Calculations on U3SiB4 in Pmmm with DFT (r2SCAN) yield a computed band gap of 0.00 eV.

Calculations on NaFe2Al3O9 in P-3 (species: Fe) with DFT (r2SCAN) yield a driving force (−ΔE) for reaction with solid Fe of 3.43 eV per Fe atom and a first-step mass gain due to Fe uptake of 11.6 %.